With PBE+D3(BJ), we obtain for a nanosheet of rhombohedral molybdenum(IV) sulfide (3 ML) (remark: doubtful) a mean electron effective mass of 0.77 electron masses. With DFT-PBEsol, we obtain for MoWO6 (P-1) a mean electron effective mass of 0.75 electron masses. With DFT-PBEsol, we obtain for Al4AsSb3 (P-43m) a mean electron effective mass of 0.17 electron masses. Calculations on InGaAlAs3 (Pm) with r2SCAN+D3(BJ) yield a mean electron effective mass of 0.07 electron masses.